Simulation summary

formula  space group  system  theory  result
La$_{2}$Ni$_{4}$InSi$_{3}$  P-4m2, tetragonal  -3% uniaxial strain parallel to [100]  PBEsol+DMFT  largest screened d-shell local moment in the paramagnetic phase 0.091 μB; maximum short-time (τ = 0) d-shell moment 1.010 μB; ratio of the quasiparticle effective mass to the band mass 1.187
Fe$_{2}$PtAl$_{3}$  P4/mmm, tetragonal  -  PBEsol+DMFT  largest screened d-shell local moment in the paramagnetic phase 0.329 μB; maximum short-time (τ = 0) d-shell moment 1.635 μB; ratio of the quasiparticle effective mass to the band mass 1.434
Rh$_{6}$MnCuGa$_{8}$  I4/mmm, tetragonal  -  PBEsol+DMFT  largest screened d-shell local moment in the paramagnetic phase 2.191 μB; maximum short-time (τ = 0) d-shell moment 2.708 μB
Ni$_{5}$CdP  P4/mmm, tetragonal  -  PBEsol+DMFT  largest screened d-shell local moment in the paramagnetic phase 0.179 μB; maximum short-time (τ = 0) d-shell moment 0.976 μB; ratio of the quasiparticle effective mass to the band mass 1.498